DFT results

formula, space group, case, functional, remark, result
MgRu2Al3, -, "(110) film, about 9 Å thick (on the ordered crystal's own axes), with In for the outermost Al", DFT-PBEsol, -, workfunction 4.31 eV
LiSn3BiTe5, R3m, "(11-20) surface, 8.8 Å film", N12, doubtful: it includes the strain energy of another functional's geometry, E_surf 0.18 J m⁻²